Relaxed structures from a DFT study of Re on Mo's site at the 1/2⟨111⟩ 71° mixed dislocation in Mo (Im-3m)

They can include metastable forms and reference structures, such as a clean host or a free molecule. Learned potentials proposed many of the starting structures, and made any amorphous part.

The defect in the dipole's cell (Mo608Re), relaxed in PBEsol with the first 420 atoms held:
609
Lattice="37.2058 0 -0.4518 1.2365 31.0146 0.4354 0 0 8.1315" pbc="T T T"
Mo 36.503 13.11 -0.17
Mo 28.993 4.07 -0.117
Mo 36.82 4.25 -0.085
Mo 21.181 4.267 -0.144
Mo 25.13 6.333 -0.12
Mo 32.86 6.316 -0.112
Mo 17.371 6.608 -0.111
Mo 28.992 8.49 -0.117
Mo 36.648 8.634 -0.127
Mo 21.357 8.67 -0.1
Mo 32.789 10.741 -0.128
Mo 25.204 10.775 -0.101
Mo 28.992 12.929 -0.115
Mo 21.506 13.174 -0.055
Mo 13.905 9.036 0.001
Mo 17.725 11.089 -0.047
Mo 14.124 13.567 0.037
Mo 17.855 15.637 0.018
Mo 10.41 11.468 0.111
Mo 10.399 15.875 0.106
Mo 6.924 9.01 0.228
Mo 6.688 13.537 0.182
Mo 2.95 15.581 0.2
Mo 3.434 6.584 0.337
Mo 3.089 11.046 0.273
Mo 3.693 2.279 0.429
Mo 7.634 4.643 0.438
Mo 38.205 30.953 0.424
Mo 7.77 0.3 0.521
Mo 15.705 0.194 0.643
Mo 11.747 2.535 0.604
Mo 19.779 2.158 0.719
Mo 15.888 4.507 0.737
Mo 11.963 6.821 0.708
Mo 35.222 15.301 0.719
Mo 35.569 2.031 0.842
Mo 31.592 4.093 0.797
Mo 23.794 4.17 0.767
Mo 27.705 6.286 0.785
Mo 35.445 6.386 0.794
Mo 19.969 6.503 0.786
Mo 31.546 8.502 0.784
Mo 23.896 8.584 0.795
Mo 16.336 8.886 0.841
Mo 27.727 10.72 0.792
Mo 35.31 10.815 0.764
Mo 20.198 10.967 0.831
Mo 31.505 12.939 0.774
Mo 23.987 13.062 0.827
Mo 16.582 13.432 0.902
Mo 20.321 15.509 0.894
Mo 5.072 28.987 0.946
Mo 9.275 9.206 1.041
Mo 12.848 11.391 0.952
Mo 9.16 13.642 1.036
Mo 12.898 15.846 0.98
Mo 16.654 17.957 0.961
Mo 9.136 18.08 1.014
Mo 5.331 20.204 1.024
Mo 12.914 20.298 0.997
Mo 16.745 22.435 0.993
Mo 9.094 22.517 1.004
Mo 5.196 24.632 0.994
Mo 12.935 24.733 1.003
Mo 16.847 26.849 1.021
Mo 9.049 26.926 0.991
Mo 12.955 29.146 1.013
Mo 5.542 11.198 1.137
Mo 5.418 15.718 1.07
Mo 1.664 17.777 1.082
Mo 6.079 6.699 1.244
Mo 1.978 8.735 1.219
Mo 1.771 13.242 1.159
Mo 2.253 4.361 1.279
Mo 2.436 0.066 1.365
Mo 6.379 2.417 1.367
Mo 10.411 0.344 1.469
Mo 10.405 4.759 1.465
Mo 18.37 0.067 1.57
Mo 14.434 2.425 1.569
Mo 37.691 15.438 1.589
Mo 26.396 4.1 1.68
Mo 34.199 4.157 1.712
Mo 18.549 4.379 1.656
Mo 30.28 6.28 1.691
Mo 22.553 6.41 1.687
Mo 14.726 6.717 1.691
Mo 26.442 8.519 1.693
Mo 34.1 8.553 1.686
Mo 18.83 8.77 1.719
Mo 30.258 10.707 1.687
Mo 22.694 10.862 1.719
Mo 26.483 12.975 1.71
Mo 34.012 13.005 1.66
Mo 15.277 11.234 1.798
Mo 19.039 13.299 1.776
Mo 19.135 17.845 1.843
Mo 11.562 9.219 1.891
Mo 11.65 13.653 1.893
Mo 7.902 15.827 1.942
Mo 15.384 15.757 1.855
Mo 11.649 18.09 1.903
Mo 15.437 20.244 1.889
Mo 7.852 20.278 1.916
Mo 3.993 22.384 1.915
Mo 11.648 22.529 1.905
Mo 7.78 24.703 1.9
Mo 15.511 24.686 1.909
Mo 3.821 26.769 1.873
Mo 11.648 26.949 1.905
Mo 7.714 29.086 1.871
Mo 15.577 29.082 1.937
Mo 7.973 11.368 1.982
Mo 4.231 13.387 2.03
Mo 4.138 17.908 1.959
Mo 0.83 6.478 2.149
Mo 4.482 8.855 2.097
Mo 0.609 10.919 2.105
Mo 1.02 2.149 2.216
Mo 4.919 4.491 2.198
Mo 8.834 6.815 2.218
Mo 5.109 0.192 2.293
Mo 9.07 2.532 2.331
Mo 13.05 0.301 2.416
Mo 17.114 2.289 2.507
Mo 13.177 4.653 2.495
Mo 36.503 13.11 2.54
Mo 28.993 4.07 2.593
Mo 36.82 4.25 2.625
Mo 21.181 4.267 2.567
Mo 25.13 6.333 2.59
Mo 32.86 6.316 2.599
Mo 17.371 6.608 2.6
Mo 28.992 8.49 2.594
Mo 36.648 8.634 2.584
Mo 21.357 8.67 2.61
Mo 32.789 10.741 2.583
Mo 25.204 10.775 2.61
Mo 28.992 12.929 2.596
Mo 13.905 9.036 2.712
Mo 17.725 11.089 2.663
Mo 21.506 13.174 2.656
Mo 14.124 13.567 2.748
Mo 17.855 15.637 2.729
Mo 2.414 28.87 2.735
Mo 10.41 11.467 2.822
Mo 10.399 15.875 2.816
Mo 6.629 18.014 2.839
Mo 14.158 18.044 2.789
Mo 2.826 20.1 2.846
Mo 17.947 20.157 2.78
Mo 10.383 20.311 2.812
Mo 6.541 22.465 2.813
Mo 14.199 22.5 2.805
Mo 2.604 24.541 2.802
Mo 10.36 24.739 2.807
Mo 6.441 26.862 2.786
Mo 14.244 26.919 2.819
Mo 10.339 29.147 2.796
Mo 6.924 9.01 2.939
Mo 6.688 13.537 2.893
Mo 2.95 15.581 2.911
Mo 18.212 28.98 2.86
Mo 3.434 6.584 3.047
Mo 3.089 11.046 2.983
Mo 3.693 2.279 3.139
Mo 7.634 4.643 3.148
Mo 38.205 30.953 3.135
Mo 7.77 0.3 3.232
Mo 11.747 2.535 3.315
Mo 15.705 0.194 3.353
Mo 19.779 2.158 3.43
Mo 15.888 4.507 3.448
Mo 11.963 6.821 3.419
Mo 35.222 15.301 3.429
Mo 31.592 4.093 3.508
Mo 23.794 4.17 3.477
Mo 27.705 6.286 3.495
Mo 35.445 6.386 3.505
Mo 19.969 6.503 3.497
Mo 31.546 8.502 3.495
Mo 23.896 8.584 3.505
Mo 27.727 10.72 3.502
Mo 35.31 10.815 3.475
Mo 20.198 10.967 3.542
Mo 31.505 12.939 3.485
Mo 23.987 13.062 3.537
Mo 35.569 2.031 3.553
Mo 16.336 8.886 3.552
Mo 16.582 13.432 3.612
Mo 20.321 15.509 3.605
Mo 12.848 11.391 3.662
Mo 9.16 13.642 3.746
Mo 12.898 15.846 3.691
Mo 16.654 17.957 3.672
Mo 9.136 18.08 3.725
Mo 5.331 20.204 3.735
Mo 12.914 20.298 3.707
Mo 16.745 22.435 3.704
Mo 9.094 22.517 3.714
Mo 5.196 24.632 3.704
Mo 12.935 24.733 3.714
Mo 16.847 26.849 3.732
Mo 9.049 26.926 3.701
Mo 5.072 28.987 3.657
Mo 12.955 29.146 3.724
Mo 9.274 9.205 3.752
Mo 5.542 11.198 3.848
Mo 5.418 15.718 3.78
Mo 1.664 17.777 3.792
Mo 1.978 8.735 3.929
Mo 1.771 13.242 3.869
Mo 2.253 4.361 3.99
Mo 6.079 6.699 3.954
Mo 2.436 0.066 4.075
Mo 6.379 2.417 4.078
Mo 10.411 0.344 4.179
Mo 10.405 4.759 4.176
Mo 18.37 0.067 4.28
Mo 14.434 2.425 4.279
Mo 37.691 15.438 4.299
Mo 26.396 4.1 4.39
Mo 34.199 4.157 4.423
Mo 18.549 4.379 4.367
Mo 30.28 6.28 4.402
Mo 22.553 6.41 4.398
Mo 14.726 6.717 4.402
Mo 26.442 8.519 4.404
Mo 34.1 8.553 4.396
Mo 18.83 8.77 4.429
Mo 30.258 10.707 4.397
Mo 22.694 10.862 4.429
Mo 26.483 12.975 4.42
Mo 34.012 13.005 4.37
Mo 15.277 11.234 4.509
Mo 19.039 13.299 4.487
Mo 11.562 9.219 4.602
Mo 11.65 13.653 4.603
Mo 15.384 15.757 4.565
Mo 19.135 17.845 4.553
Mo 11.649 18.09 4.613
Mo 15.437 20.244 4.6
Mo 7.852 20.278 4.627
Mo 3.993 22.384 4.626
Mo 11.648 22.529 4.616
Mo 7.78 24.703 4.61
Mo 15.511 24.686 4.619
Mo 3.821 26.769 4.584
Mo 11.648 26.949 4.616
Mo 7.714 29.086 4.581
Mo 15.577 29.082 4.647
Mo 7.973 11.368 4.693
Mo 4.231 13.387 4.741
Mo 7.902 15.827 4.653
Mo 4.138 17.908 4.669
Mo 4.482 8.855 4.808
Mo 0.609 10.919 4.816
Mo 1.02 2.149 4.926
Mo 4.919 4.491 4.909
Mo 0.83 6.478 4.86
Mo 8.834 6.815 4.928
Mo 5.109 0.192 5.004
Mo 9.07 2.532 5.041
Mo 13.05 0.301 5.126
Mo 17.114 2.289 5.218
Mo 13.177 4.653 5.205
Mo 28.993 4.07 5.304
Mo 36.82 4.25 5.336
Mo 21.181 4.267 5.277
Mo 25.13 6.333 5.301
Mo 32.86 6.316 5.309
Mo 17.371 6.608 5.31
Mo 28.992 8.49 5.304
Mo 36.648 8.634 5.294
Mo 21.357 8.67 5.321
Mo 32.788 10.741 5.293
Mo 25.204 10.775 5.32
Mo 28.992 12.929 5.307
Mo 36.503 13.11 5.251
Mo 13.905 9.036 5.422
Mo 17.725 11.089 5.374
Mo 21.506 13.174 5.366
Mo 17.855 15.637 5.439
Mo 2.414 28.87 5.445
Mo 10.41 11.467 5.532
Mo 14.124 13.567 5.459
Mo 10.399 15.875 5.527
Mo 14.158 18.044 5.5
Mo 17.947 20.157 5.49
Mo 10.383 20.311 5.522
Mo 6.541 22.465 5.524
Mo 14.199 22.5 5.516
Mo 2.604 24.541 5.512
Mo 10.36 24.739 5.518
Mo 6.441 26.862 5.497
Mo 14.244 26.919 5.529
Mo 10.339 29.147 5.507
Mo 6.924 9.01 5.649
Mo 6.688 13.537 5.603
Mo 2.95 15.581 5.621
Mo 6.629 18.014 5.55
Mo 2.826 20.1 5.556
Mo 18.212 28.98 5.57
Mo 3.089 11.046 5.694
Mo 3.693 2.279 5.85
Mo 3.434 6.584 5.758
Mo 38.205 30.953 5.845
Mo 7.77 0.3 5.942
Mo 7.634 4.642 5.859
Mo 11.747 2.535 6.025
Mo 15.705 0.194 6.064
Mo 19.779 2.158 6.14
Mo 11.963 6.821 6.129
Mo 35.222 15.301 6.14
Mo 31.592 4.093 6.218
Mo 23.794 4.17 6.188
Mo 15.888 4.507 6.158
Mo 27.705 6.286 6.206
Mo 35.445 6.386 6.215
Mo 19.969 6.503 6.207
Mo 31.546 8.502 6.205
Mo 23.896 8.584 6.216
Mo 27.727 10.72 6.213
Mo 35.31 10.815 6.185
Mo 31.505 12.939 6.195
Mo 23.987 13.062 6.248
Mo 35.569 2.031 6.263
Mo 16.336 8.886 6.262
Mo 20.198 10.967 6.252
Mo 16.582 13.432 6.323
Mo 20.321 15.509 6.315
Mo 12.848 11.39 6.373
Mo 12.898 15.846 6.401
Mo 16.654 17.957 6.382
Mo 9.136 18.08 6.435
Mo 5.331 20.204 6.445
Mo 12.914 20.298 6.418
Mo 16.745 22.435 6.415
Mo 9.094 22.517 6.425
Mo 5.196 24.632 6.415
Mo 12.935 24.733 6.424
Mo 16.847 26.849 6.442
Mo 9.049 26.926 6.412
Mo 5.072 28.987 6.367
Mo 12.955 29.146 6.434
Mo 9.274 9.206 6.463
Mo 9.16 13.642 6.457
Mo 5.418 15.718 6.491
Mo 1.664 17.777 6.503
Mo 1.978 8.735 6.64
Mo 5.542 11.198 6.558
Mo 1.771 13.242 6.58
Mo 2.253 4.361 6.7
Mo 6.079 6.699 6.665
Mo 2.436 0.066 6.786
Mo 6.379 2.417 6.789
Mo 10.411 0.344 6.89
Mo 10.405 4.758 6.887
Mo 18.37 0.067 6.991
Mo 14.434 2.425 6.99
Mo 37.691 15.438 7.009
Mo 26.396 4.1 7.101
Mo 34.199 4.157 7.134
Mo 18.549 4.379 7.078
Mo 30.28 6.28 7.113
Mo 22.553 6.41 7.109
Mo 14.726 6.717 7.113
Mo 26.442 8.519 7.115
Mo 34.1 8.553 7.107
Mo 18.83 8.77 7.14
Mo 30.258 10.707 7.108
Mo 22.694 10.862 7.14
Mo 26.483 12.975 7.131
Mo 34.012 13.005 7.081
Mo 15.277 11.234 7.22
Mo 19.039 13.299 7.198
Mo 11.562 9.219 7.313
Mo 11.65 13.653 7.314
Mo 15.384 15.757 7.276
Mo 19.135 17.845 7.264
Mo 11.649 18.09 7.324
Mo 15.437 20.244 7.311
Mo 7.852 20.278 7.338
Mo 3.993 22.384 7.337
Mo 11.648 22.529 7.327
Mo 7.78 24.703 7.321
Mo 15.511 24.686 7.33
Mo 3.821 26.769 7.295
Mo 11.648 26.949 7.327
Mo 7.714 29.086 7.292
Mo 7.973 11.368 7.404
Mo 7.902 15.827 7.364
Mo 4.138 17.908 7.38
Mo 15.577 29.082 7.358
Mo 4.482 8.855 7.519
Mo 0.609 10.919 7.527
Mo 4.231 13.387 7.452
Mo 1.02 2.149 7.637
Mo 4.919 4.491 7.62
Mo 0.83 6.478 7.571
Mo 8.834 6.815 7.639
Mo 5.109 0.192 7.715
Mo 13.05 0.301 7.837
Mo 9.07 2.532 7.752
Mo 17.114 2.289 7.929
Mo 13.177 4.653 7.916
Mo 14.158 18.044 8.211
Mo 17.947 20.157 8.201
Mo 10.383 20.311 8.233
Mo 6.541 22.465 8.235
Mo 14.199 22.5 8.227
Mo 2.604 24.541 8.223
Mo 10.36 24.739 8.229
Mo 6.441 26.862 8.208
Mo 14.244 26.919 8.24
Mo 2.414 28.87 8.156
Mo 10.339 29.147 8.218
Mo 6.629 18.014 8.261
Mo 2.826 20.1 8.267
Mo 18.212 28.98 8.281
Mo 32.738 15.193 -0.155
Mo 25.064 1.937 -0.148
Mo 32.926 1.932 -0.083
Mo 25.258 15.263 -0.067
Mo 21.603 17.72 0.012
Mo 25.364 19.783 -0.01
Mo 21.811 22.248 0.07
Mo 25.937 24.297 0.104
Mo 22.094 26.639 0.134
Mo 26.207 28.595 0.225
Mo 22.271 30.951 0.22
Mo 30.229 26.242 0.335
Mo 30.23 30.675 0.321
Mo 34.259 28.6 0.421
Mo 34.559 24.319 0.545
Mo 35.099 19.82 0.65
Mo 31.371 21.801 0.739
Mo 27.685 1.874 0.776
Mo 27.743 15.174 0.807
Mo 31.48 17.377 0.751
Mo 27.798 19.639 0.835
Mo 24.06 17.586 0.886
Mo 24.306 22.133 0.944
Mo 20.443 20.052 0.957
Mo 1.457 22.284 1.022
Mo 20.672 24.515 1.003
Mo 1.181 26.657 0.961
Re 28.645 24.225 1.098
Mo 24.757 26.508 1.056
Mo 20.862 28.86 1.07
Mo 24.935 30.826 1.147
Mo 28.894 28.483 1.189
Mo 32.871 30.718 1.268
Mo 33.002 26.374 1.35
Mo 36.947 28.739 1.36
Mo 37.552 19.973 1.516
Mo 37.206 24.435 1.452
Mo 22.428 2.038 1.64
Mo 33.953 17.481 1.606
Mo 33.718 22.007 1.559
Mo 30.302 1.872 1.703
Mo 30.241 15.146 1.682
Mo 26.519 17.455 1.75
Mo 30.227 19.56 1.672
Mo 22.786 15.382 1.77
Mo 22.916 19.93 1.835
Mo 26.736 21.983 1.779
Mo 19.284 22.349 1.888
Mo 23.276 24.41 1.897
Mo 19.461 26.752 1.933
Mo 27.458 26.374 2.017
Mo 23.527 28.729 1.995
Mo 27.591 30.719 2.086
Mo 31.567 28.482 2.167
Mo 35.531 30.825 2.206
Mo 31.808 24.192 2.283
Mo 35.72 26.527 2.301
Mo 36.159 22.164 2.401
Mo 36.41 17.632 2.469
Mo 32.669 19.647 2.515
Mo 25.063 1.937 2.563
Mo 32.926 1.932 2.628
Mo 32.738 15.193 2.556
Mo 25.258 15.263 2.644
Mo 28.991 17.369 2.604
Mo 29.087 21.836 2.594
Mo 21.603 17.72 2.723
Mo 25.364 19.784 2.698
Mo 21.811 22.249 2.78
Mo 25.92 24.302 2.815
Mo 18.089 24.609 2.812
Mo 22.093 26.639 2.844
Mo 26.204 28.598 2.937
Mo 22.272 30.951 2.931
Mo 30.228 26.252 3.033
Mo 30.23 30.674 3.032
Mo 34.259 28.599 3.132
Mo 34.56 24.319 3.256
Mo 35.099 19.82 3.361
Mo 27.685 1.874 3.487
Mo 27.742 15.174 3.517
Mo 31.48 17.378 3.461
Mo 27.794 19.637 3.542
Mo 31.369 21.807 3.454
Mo 24.06 17.586 3.596
Mo 20.443 20.052 3.667
Mo 24.307 22.131 3.654
Mo 1.457 22.284 3.732
Mo 20.674 24.515 3.712
Mo 1.182 26.657 3.672
Mo 28.678 24.205 3.793
Mo 24.755 26.511 3.768
Mo 20.862 28.86 3.78
Mo 28.894 28.483 3.899
Mo 24.936 30.823 3.859
Mo 32.87 30.717 3.978
Mo 33.002 26.372 4.059
Mo 36.947 28.739 4.071
Mo 37.552 19.973 4.226
Mo 37.206 24.435 4.163
Mo 33.952 17.481 4.317
Mo 33.718 22.008 4.269
Mo 30.301 1.871 4.414
Mo 22.428 2.039 4.351
Mo 30.241 15.146 4.393
Mo 30.229 19.557 4.381
Mo 22.786 15.382 4.48
Mo 26.519 17.455 4.46
Mo 22.917 19.929 4.546
Mo 26.738 21.981 4.489
Mo 19.285 22.349 4.599
Mo 23.273 24.41 4.608
Mo 19.461 26.751 4.643
Mo 27.466 26.363 4.725
Mo 23.528 28.727 4.707
Mo 27.591 30.717 4.797
Mo 31.568 28.483 4.877
Mo 35.53 30.825 4.917
Mo 31.805 24.198 4.993
Mo 35.72 26.527 5.012
Mo 36.16 22.163 5.112
Mo 36.411 17.631 5.179
Mo 32.669 19.649 5.226
Mo 25.064 1.936 5.273
Mo 32.926 1.932 5.338
Mo 32.738 15.192 5.266
Mo 28.991 17.368 5.314
Mo 29.077 21.807 5.313
Mo 25.257 15.263 5.354
Mo 21.603 17.72 5.433
Mo 25.365 19.784 5.409
Mo 21.811 22.248 5.489
Mo 25.921 24.299 5.524
Mo 18.089 24.609 5.522
Mo 22.092 26.639 5.554
Mo 26.21 28.591 5.649
Mo 22.272 30.951 5.641
Mo 30.229 30.675 5.742
Mo 30.236 26.256 5.75
Mo 34.259 28.599 5.842
Mo 34.559 24.319 5.967
Mo 35.098 19.819 6.071
Mo 27.685 1.874 6.197
Mo 27.743 15.174 6.228
Mo 31.48 17.379 6.172
Mo 31.365 21.81 6.164
Mo 24.061 17.586 6.307
Mo 27.797 19.633 6.257
Mo 20.443 20.052 6.378
Mo 24.303 22.133 6.366
Mo 1.457 22.284 6.443
Mo 20.674 24.515 6.424
Mo 1.182 26.657 6.382
Mo 28.689 24.202 6.52
Mo 24.758 26.505 6.481
Mo 20.862 28.86 6.491
Mo 28.896 28.481 6.611
Mo 24.936 30.825 6.569
Mo 32.869 30.716 6.689
Mo 33.001 26.373 6.773
Mo 36.947 28.739 6.781
Mo 37.552 19.973 6.937
Mo 37.206 24.435 6.873
Mo 33.953 17.481 7.027
Mo 33.718 22.007 6.978
Mo 30.302 1.871 7.124
Mo 22.428 2.039 7.061
Mo 30.241 15.146 7.103
Mo 30.23 19.553 7.093
Mo 22.786 15.382 7.191
Mo 26.519 17.455 7.171
Mo 26.728 21.966 7.193
Mo 22.917 19.929 7.256
Mo 19.285 22.349 7.309
Mo 23.268 24.41 7.319
Mo 27.471 26.365 7.438
Mo 19.461 26.752 7.354
Mo 23.528 28.728 7.416
Mo 27.591 30.717 7.507
Mo 31.571 28.49 7.587
Mo 35.531 30.826 7.627
Mo 31.806 24.194 7.707
Mo 35.72 26.527 7.722
Mo 36.159 22.163 7.822
Mo 36.411 17.631 7.89
Mo 32.668 19.65 7.936
Mo 28.992 17.368 8.026
Mo 29.072 21.837 8.031
Mo 18.089 24.609 8.233
